First-principles data

According to HISS, the (100) surface of In5GaP6 [C2] (18.5 Å film) has a computed band gap of 2.11 eV.

At the DFT-HSE06 level, ZrNi2Sn [P6_3/mmc, #194] shows an average DOS within approximately ±0.2 eV of the Fermi level of 0.522 states/eV per atom.